First-principles data

Task: estimate the DFT (LDA) result for CoCr3 (Pm-3n) (uniaxial [001] strain of +0.8%).
Answer: density of electronic states g(E) within roughly 0.2 eV on either side of the Fermi level 1.649 states/eV per atom, spin polarization near EF -3.44 % and highest spin moment of any atom 0.350 μB

Task: estimate the HSEsol result for L12 Pd3Fe (Pm-3m) (at p = 5 GPa).
Answer: density of electronic states g(E) within roughly 0.2 eV on either side of the Fermi level 0.313 states/eV per atom, spin polarization near EF -51.52 % and highest spin moment of any atom 3.798 μB
In experiments on Pd3Fe (Cu3Au type, Pm-3m) at ambient pressure, the ordered moment is 2.73 μB (for Fe, 300 K, neutron diffraction and magnetization).

Task: estimate the DFT-PBEsol result for Ga3ZnNi4La2 (P-4m2) (uniaxial [110] strain of +1.2%).
Answer: density of electronic states g(E) within roughly 0.2 eV on either side of the Fermi level 0.778 states/eV per atom and uniaxial stress (+ tensile, − compressive) 0.047 GPa

Q: What does hybrid DFT (HSE06) give for Mn4Pd3Ni (I4/mmm)?
A: The density of electronic states g(E) within roughly 0.2 eV on either side of the Fermi level is 0.235 states/eV per atom, the spin polarization near EF is -4.70 % and the highest spin moment of any atom is 4.252 μB.

Task: estimate the hybrid DFT (HSE06) result for D019 WCo3 (P63/mmc) (+2.4% biaxial strain in the (0001) plane).
Answer: density of electronic states g(E) within roughly 0.2 eV on either side of the Fermi level 0.545 states/eV per atom, spin polarization near EF 32.23 % and highest spin moment of any atom 1.440 μB

Q: What does OFR2 give for RhIrMoW (Pmmm)?
A: The density of electronic states g(E) within roughly 0.2 eV on either side of the Fermi level is 0.454 states/eV per atom and the mean Fermi velocity ⟨vF⟩ is 7.263 10⁵ m/s.

Task: estimate the DFT (LDA) result for GaAl3AsSb3 (P3m1) (remark: doubtful: the k-mesh, or the interpolation on it, may be too coarse).
Answer: density of electronic states g(E) within roughly 0.2 eV on either side of the Fermi level 0.038 states/eV per atom

Q: What does optPBE-vdW give for Cu4Al3 (I4/mmm) (uniaxial [001] strain of -1%)?
A: The density of electronic states g(E) within roughly 0.2 eV on either side of the Fermi level is 0.199 states/eV per atom.

Q: What does r2SCAN-L give for AlPt2Pd4La2 (C2/m)?
A: The density of electronic states g(E) within roughly 0.2 eV on either side of the Fermi level is 0.369 states/eV per atom.

Task: estimate the MS-PBEl result for CuAg9 (C2/m).
Answer: density of electronic states g(E) within roughly 0.2 eV on either side of the Fermi level 0.250 states/eV per atom

Q: What does TASK give for Al3PtW2 (R-3m) (with the lattice vectors of Ta2PtAl3)?
A: The density of electronic states g(E) within roughly 0.2 eV on either side of the Fermi level is 0.400 states/eV per atom.

Q: What does DFT (LDA) give for Bi2MgO6 (C2/m) (remark: doubtful: the average over energy may be far from the value at the Fermi level itself, and can even change the other way)?
A: The density of electronic states g(E) within roughly 0.2 eV on either side of the Fermi level is 0.333 states/eV per atom.

Q: What does SCAN+rVV10 give for Tl3AuTi4 (P4/mmm)?
A: The density of electronic states g(E) within roughly 0.2 eV on either side of the Fermi level is 0.818 states/eV per atom.

Q: What does DFT-PBEsol give for ordered Nb0.8Ta0.2C (I4/m)?
A: The density of electronic states g(E) within roughly 0.2 eV on either side of the Fermi level is 0.355 states/eV per atom.

Task: estimate the DFT-PBEsol result for Ti2Pd5Cu (I4/mmm) (on the lattice of Mn2Pd5Cu).
Answer: density of electronic states g(E) within roughly 0.2 eV on either side of the Fermi level 1.071 states/eV per atom, spin polarization near EF 44.62 % and highest spin moment of any atom 0.337 μB

Task: estimate the DFT (r2SCAN) result for TaK2Cl6 (Fm-3m) ((110) biaxial strain, ε = +0.5%).
Answer: density of electronic states g(E) within roughly 0.2 eV on either side of the Fermi level 1.002 states/eV per atom, energy difference ΔE with respect to the unstrained lattice 0.065 meV per atom and average in-plane stress (σxx + σyy)/2 (tensile > 0) 0.170 GPa